r2SCAN predicts that glide on (0001) with slip vector 1/3[2-1-10] in ZnO (P63mc, no. 186) (in the shuffle set) (remark: not checked against measurements) has a γus (normal relaxation only) of 1148 mJ/m², a u_max/u_slip on the γ-line, with relaxation only perpendicular to the slip plane of 0.5 and a τ_max (relaxed only along the normal) of 11.91 GPa.
r²SCAN on r²SCAN+rVV10 geometries predicts that intact adsorbed NH3 on bare Cu(111) (coverage 1.14 per nm²) has a work function with the adsorbate present of 3.84 eV.
binary-encounter-Bethe (BEB) theory on Hartree-Fock orbitals with an ωB97M-V threshold predicts that gaseous TiO(OH)2 (name: dihydroxooxotitanium) (remark: not checked against measurements; its ionization threshold is unsure; Hartree-Fock's electronic state may differ from DFT's) has a kiz (Maxwellian, Te = 2 eV) of 9.2e-17 m³/s, a kiz (Maxwellian, Te = 3 eV) of 9.8e-16 m³/s, a kiz (Maxwellian, Te = 5 eV) of 7.8e-15 m³/s and a kiz (Maxwellian, Te = 10 eV) of 4.7e-14 m³/s.
r²SCAN+rVV10 predicts that the reaction O-H* + HfI4 → O-HfI3* + HI at a full inhibitor layer of (dimethylamino)trimethylsilane (bound by SiMe3(NMe2) + H* → SiC3H9* + C2H7N; 2.8 per nm²) on amorphous SiO2 with 4.1 OH per nm² (1.45 nm² cell) (remark: not checked against measurements; an unconfirmed saddle; one patch of a glass that a learned potential made; the slab has a lower form) has a ΔETS (vs. separated reactants) of 1.55 eV, an activation energy from the adsorbed state of 1.99 eV and a TS energy on the inhibited surface relative to that on the uninhibited surface, each at its best site of 2.36 eV.
RPBE//rev-vdW-DF2 gives the dissociation of adsorbed CH2CHCHCH2 into adsorbed CH2CHCCH2 and H on Ru(10-15) an activation energy from the adsorbed reactant of 1.23 eV and an Ea,app (from the gas-phase reactant) of -0.80 eV.
r²SCAN on HSE06 geometries gives a copper dopant on a gallium site in wurtzite GaN (P63mc, no. 186) (charge 0, spin 1, about Cs symmetry, nucleus: N with 3 Ga at 1.91 to 1.95 Å and 1 Cu at 1.96 Å, 1.96 Å from the atom with the most spin, mean of 2 alike) (remark: in a test radical the isotropic part was over 25% off the all-electron value) a ¹⁴N Fermi contact hyperfine constant of 7.43 MHz and a ¹⁴N anisotropic hyperfine constant b (A∥ = a + 2b) of 2.89 MHz.
binary-encounter-Bethe (BEB) theory on Hartree-Fock orbitals with an ωB97M-V threshold gives gaseous Cu(PH3) (name: (phosphine)copper) (remark: not checked against measurements; Hartree-Fock's electronic state may differ from DFT's) a peak electron-impact total ionization cross section (TICS) of 7.92 Å² and a peak position of the electron-impact ionization cross section of 68 eV.
LAK on r²SCAN geometries gives a Zn atom (bonded to 4 O; 3.57 Å from the defect) at an O vacancy (charge 0; the missing O was bonded to 1 In, 2 Ga and 1 Zn; nearest metals Ga at 1.7 Å, Ga at 1.7 Å, Zn at 1.8 Å, In at 2.7 Å and Ga at 3.2 Å) in amorphous In-Ga-Zn-O (In:Ga:Zn = 1:3:6) (remark: such values missed their lab check; a learned potential made the glass) a ⁶⁷Zn NQCC (C_Q) of 42.7 MHz.